Simulation summary

hybrid DFT (HSE06) gives HfSeTe [I212121] a ρ of 5.539 g cm⁻³, a mean nearest-neighbor separation of 2.580 angstrom, an a-axis length of 6.316 angstrom, a b-axis length of 6.519 angstrom, a unit-cell edge length c of 11.22 angstrom and an average nearest-neighbor distance at the 4-coordinate Hf site of 2.617 angstrom.
DFT (r2SCAN) gives YRh2GeP [I4mm] a ρ of 8.080 g cm⁻³, a mean nearest-neighbor separation of 2.512 angstrom, an a-axis length of 4.030 angstrom, a unit-cell edge length c of 10.08 angstrom and an average nearest-neighbor distance at the 4-coordinate Rh site of 2.416 angstrom.
DFT (r2SCAN) predicts that ordered Mg0.6Zn0.4S0.4Te0.6 [Imm2] has a ρ of 3.977 g cm⁻³, a mean nearest-neighbor separation of 2.565 angstrom, an a-axis length of 4.274 angstrom, a b-axis length of 4.277 angstrom, a unit-cell edge length c of 29.72 angstrom and an average nearest-neighbor distance at the 4-coordinate Mg site of 2.667 angstrom.
DFT (r2SCAN) predicts that ordered PbZnSe1.75Te0.25 [P3m1] has a ρ of 6.064 g cm⁻³, a mean nearest-neighbor separation of 2.638 angstrom, an a-axis length of 4.117 angstrom, a unit-cell edge length c of 33.04 angstrom and an average nearest-neighbor distance at the 4-coordinate Pb site of 3.010 angstrom.
DFT (r2SCAN) predicts that La2PdPtAl2N2 [P21/m] has a ρ of 7.853 g cm⁻³, a mean nearest-neighbor separation of 2.140 angstrom, an a-axis length of 7.942 angstrom, a b-axis length of 3.977 angstrom, a unit-cell edge length c of 8.854 angstrom and a conventional unit cell angle β of 90.02 deg.
DFT (r2SCAN) predicts that ordered Hf1.5Ti1.5Ni2Zn [I4/mmm] (I4/mmm ordering, 78% unlike pairs) has a ρ of 9.506 g cm⁻³, a mean nearest-neighbor separation of 2.660 angstrom, an a-axis length of 4.364 angstrom and a unit-cell edge length c of 19.17 angstrom.
DFT (r2SCAN) gives La3TaS7 [Cmcm] a ρ of 5.097 g cm⁻³, a mean nearest-neighbor separation of 2.602 angstrom, an a-axis length of 13.47 angstrom, a b-axis length of 8.657 angstrom, a unit-cell edge length c of 9.184 angstrom and a mean first-shell distance at the S site of 2.667 angstrom.
DFT (r2SCAN) predicts that Ni4PdAl3 [P4/mmm] has a ρ of 7.327 g cm⁻³, a mean nearest-neighbor separation of 2.475 angstrom, an a-axis length of 3.841 angstrom, a unit-cell edge length c of 6.486 angstrom and an average nearest-neighbor distance at the 12-coordinate Pd site of 2.635 angstrom.
DFT (r2SCAN) gives Zr3C2 [P4/mbm] a ρ of 7.254 g cm⁻³, a mean nearest-neighbor separation of 2.171 angstrom, an a-axis length of 6.305 angstrom, a unit-cell edge length c of 3.429 angstrom and a mean first-shell distance at the C site of 1.634 angstrom.
DFT (PBEsol) gives V5Co7 [C2/m] a ρ of 8.400 g cm⁻³, a mean nearest-neighbor separation of 2.428 angstrom, an a-axis length of 7.914 angstrom, a b-axis length of 3.492 angstrom, a unit-cell edge length c of 10.01 angstrom and a conventional unit cell angle β of 107.4 deg.
hybrid DFT (HSE06) gives Sr2Pb3O8 [C2/m] a ρ of 7.244 g cm⁻³, a mean nearest-neighbor separation of 2.206 angstrom, an a-axis length of 12.07 angstrom, a b-axis length of 6.704 angstrom, a unit-cell edge length c of 5.611 angstrom and a conventional unit cell angle β of 110.9 deg.
DFT (PBEsol) predicts that Hf2InGe [P4/mmm] has a ρ of 11.73 g cm⁻³, a mean nearest-neighbor separation of 2.907 angstrom, an a-axis length of 3.066 angstrom, a unit-cell edge length c of 8.202 angstrom and an average nearest-neighbor distance at the 12-coordinate Hf site of 3.013 angstrom.
DFT (r2SCAN) predicts that RuCuZn2 [P4/mmm] has a ρ of 9.457 g cm⁻³ and a mean nearest-neighbor separation of 2.558 angstrom.
DFT (r2SCAN) gives NiRhF6 [P-3] a ρ of 5.048 g cm⁻³, a mean nearest-neighbor separation of 1.908 angstrom, an a-axis length of 4.844 angstrom and a unit-cell edge length c of 13.38 angstrom.
DFT (r2SCAN) gives ordered NaMgAs0.5P0.5 [P-4m2] a ρ of 2.542 g cm⁻³, a mean nearest-neighbor separation of 2.760 angstrom, an a-axis length of 4.524 angstrom, a unit-cell edge length c of 6.400 angstrom and an average nearest-neighbor distance at the 10-coordinate Mg site of 3.028 angstrom.
DFT (PBEsol) predicts that NiCu2In3 [P3m1] has a ρ of 8.189 g cm⁻³, a mean nearest-neighbor separation of 2.553 angstrom, an a-axis length of 3.331 angstrom, a unit-cell edge length c of 11.19 angstrom and an average nearest-neighbor distance at the 12-coordinate Cu site of 2.953 angstrom.